Simulation summary

Al₃Ni [#65], Ge-for-Al substitution (Ge_Al) (next to 10 Al and 2 Ni), site fraction 1/24 by DFT (PBEsol) → electronic density of states near the Fermi level (within about 0.4 eV) 0.423 states/eV per atom
CGeSi₆ [#156], P-for-Ge substitution (P_Ge), site fraction 1/4 by GFN1-xTB (tight binding) → electronic density of states near the Fermi level (within about 0.4 eV) 0.180 states/eV per atom
Cd₂BaSb₂ [#164], neutral H in an interstitial position (Hᵢ), calculated in a cell of 30 atoms by DFT (PBEsol) → electronic density of states near the Fermi level (within about 0.4 eV) 0.127 states/eV per atom
SiC [#194], neutral Si-on-C antisite defect (Si_C), calculated in a cell of 36 atoms by revPBE → electronic density of states near the Fermi level (within about 0.4 eV) 0.116 states/eV per atom
ordered W₀.₅Mo₀.₅N [#156], O-for-N substitution (O_N) (site 4 of 4), site fraction 1/16 by DFT (PBEsol) → electronic density of states near the Fermi level (within about 0.4 eV) 0.390 states/eV per atom
Fe₈CrMnB₄Si₂ [#87] by DFT-LDA → electronic density of states near the Fermi level (within about 0.4 eV) 1.097 states/eV per atom, spin polarization near EF -13.66 %, largest on-site spin moment 1.591 μ_B
Ga₅N₂Sb₂As [#5] by PBEsol+D3(BJ) (remark: doubtful) → electronic density of states near the Fermi level (within about 0.4 eV) 0.022 states/eV per atom
ordered Zr₀.₅Ti₀.₅Si₀.₇₅Ge₀.₂₅ [#1], Sb-for-Si substitution (Sb_Si) (site 2 of 3), site fraction 1/12 by DFT (PBEsol) → electronic density of states near the Fermi level (within about 0.4 eV) 0.454 states/eV per atom
Mo₂WZr₃N₆ [#146], Hf-for-Zr substitution (Hf_Zr) (site 2 of 3), 16.7% Hf doping by r²SCAN+SOC → electronic density of states near the Fermi level (within about 0.4 eV) 0.248 states/eV per atom
Al [Fm-3m], neutral Al vacancy, 27-atom cell by DFT (PBE) (remark: doubtful: the k-mesh, or the interpolation on it, may be too coarse) → electronic density of states near the Fermi level (within about 0.4 eV) 0.372 states/eV per atom
ordered Ta₀.₂Nb₀.₈N [#38], C-for-N substitution (C_N) (site 3 of 5), 20% C doping by LAK → electronic density of states near the Fermi level (within about 0.4 eV) 0.327 states/eV per atom
Ni₂FeMn [#123], Co-for-Mn substitution (Co_Mn), 25% Co doping by DFT (PBE) (remark: doubtful) → electronic density of states near the Fermi level (within about 0.4 eV) 0.997 states/eV per atom, spin polarization near EF -25.77 %, largest on-site spin moment 3.308 μ_B
NbMoGe2Si2 [Pm], In substituting for Ge (next to 1 Ge, 4 Mo, 1 Nb and 4 Si), 25% In by DFT (PBE) → electronic density of states near the Fermi level (within about 0.4 eV) 0.501 states/eV per atom
ordered PtS₀.₆Se₁.₄ [#156], Bi-for-Se substitution (Bi_Se) (site 6 of 7), site fraction 1/21 by rev-vdW-DF2 → electronic density of states near the Fermi level (within about 0.4 eV) 0.280 states/eV per atom
Nb₃CN₂ [#155], neutral missing Nb atom (V_Nb), calculated in a cell of 24 atoms by DFT (PBE) (remark: doubtful: the average over energy may be far from the value at the Fermi level itself, and can even change the other way) → electronic density of states near the Fermi level (within about 0.4 eV) 0.393 states/eV per atom
AgLi₃ [#225], neutral Li-on-Ag antisite defect (Li_Ag), calculated in a cell of 32 atoms by LAK → electronic density of states near the Fermi level (within about 0.4 eV) 0.350 states/eV per atom
ordered PtS₀.₇₅Se₀.₇₅Te₀.₅ [#6] by r²SCAN+rVV10 → electronic density of states near the Fermi level (within about 0.4 eV) 0.208 states/eV per atom
Ti₅HfN₆ [#12] by DFT (r2SCAN) → electronic density of states near the Fermi level (within about 0.4 eV) 0.384 states/eV per atom
Ti₃SeS₂ [#187], vanadium-for-Ti substitution (next to 3 S and 3 Se), 16.7% V doping by AM05 → electronic density of states near the Fermi level (within about 0.4 eV) 0.451 states/eV per atom
AlSb₂BiTe₅ [#156], neutral Sb-on-Te antisite defect (Sb_Te) (site 4 of 5), calculated in a cell of 36 atoms by rev-vdW-DF2 (remark: doubtful: the average over energy may be far from the value at the Fermi level itself, and can even change the other way) → electronic density of states near the Fermi level (within about 0.4 eV) 0.303 states/eV per atom
SnO, F-for-O substitution (F_O) in a sheet, 5.56% F doping by DFT (PBEsol) → electronic density of states near the Fermi level (within about 0.4 eV) 0.159 states/eV per atom
1T-TiSe₂, Bi-for-Ti substitution (Bi_Ti), site fraction 1/9 by PBE+D3(BJ) → electronic density of states near the Fermi level (within about 0.4 eV) 0.353 states/eV per atom
Ni₄Pt₃Mn₅ [#6] by DFT (PBEsol) (remark: not the ground state) → electronic density of states near the Fermi level (within about 0.4 eV) 1.281 states/eV per atom, spin polarization near EF 11.30 %, largest on-site spin moment 3.205 μ_B
FeCu4Al5 [P4/mmm], Co substituting for Fe, 1 in 4 by DFT (PBE) → electronic density of states near the Fermi level (within about 0.4 eV) 0.307 states/eV per atom
NbTa₃C₃Si [#71] by DFT (PBE) → electronic density of states near the Fermi level (within about 0.4 eV) 0.446 states/eV per atom
β-CuPd, Ag-for-Cu substitution (Ag_Cu), site fraction 1/16 by DFT (PBE) → electronic density of states near the Fermi level (within about 0.4 eV) 0.628 states/eV per atom
NiCoSi₄ [#74] by DFT (PBE) → electronic density of states near the Fermi level (within about 0.4 eV) 0.202 states/eV per atom
Ni₃Co₃Fe₂ [#115], Au-for-Co substitution (Au_Co) (next to 2 Co, 4 Fe and 6 Ni), site fraction 1/12 by DFT (PBEsol) → electronic density of states near the Fermi level (within about 0.4 eV) 0.863 states/eV per atom, total magnetic moment per cell 46.12 μ_B, largest on-site spin moment 2.725 μ_B
WSiC2 [P3m1], neutral C-on-Si antisite (site 2 of 2), 32-atom cell by DFT (PBE) → electronic density of states near the Fermi level (within about 0.4 eV) 0.355 states/eV per atom
RhRu₁₁ [#38], neutral missing Ru atom (V_Ru) (site 7 of 8), calculated in a cell of 36 atoms by DFT (r2SCAN) → electronic density of states near the Fermi level (within about 0.4 eV) 0.858 states/eV per atom
Mg2PdAg [Cmmm], under +1.2% of biaxial strain in the (110) plane by AM05 → electronic density of states near the Fermi level (within about 0.4 eV) 0.354 states/eV per atom
WNbSe₄ [#12] by DFT (r2SCAN) (remark: doubtful) → electronic density of states near the Fermi level (within about 0.4 eV) 0.428 states/eV per atom